DFT results

When missing oxygen atom in a low-density amorphous InGaZnO4 network of 4.75 g/cm³ (mean of the values at the individual sites) is calculated with r2SCAN meta-GGA (remark: a learned potential made the glass; not checked against measurements), the lowest single-hop migration barrier of the vacancy in charge state +2 is 0.66 eV.